{"formula": "Ta2PtPd", "sg": "Cmmm", "xc": "BLYP", "lowest optical phonon at the zone centre (negative if imaginary) [cm⁻¹]": 48.75}
{"formula": "MnFe7", "sg": "Fm-3m", "case": "cell parameters taken from MnNi7", "xc": "DFT (PBEsol)", "remark": "doubtful", "density of states within about 0.2 eV of the Fermi level [states/eV per atom]": 1.131, "spin polarisation near the Fermi level [%]": -17.29, "largest spin moment on one atom [μB]": 2.436}